First-principles data

Compound  Space group  Case  Functional  Remark  Result
ZrBi intermetallic  P4/nmm  -  SG4  without LO-TO splitting  highest zone-center phonon 187 cm-1
kotulskite (palladium monotelluride)  -  (11-20) facet, 10.4 Å slab  DFT-LDA  -  density of states within about 0.2 eV of the Fermi level 0.593 states/eV per atom